First-principles data

Mg substituting for Ni at the Σ3 (112)[1-10] symmetric tilt grain boundary in CsCl-type NiAl, substituting on the most open Ni site, one solute atom per 0.80 nm² by r²SCAN (remark: not checked against measurements) -> segregation energy from substitutional solution in the NiAl bulk (negative when the solute is bound) -0.27 eV